gaseous InMe3(C2H4), name: (ethylene)trimethylindium; r2SCAN-D4//ωB97X-D3(BJ) (remark: not checked against measurements); vertical ionization potential 8.33 eV; first adiabatic ionization energy 7.45 eV; adiabatic electron affinity 0.53 eV; E(neutral) − E(anion) at the anion's equilibrium geometry 1.69 eV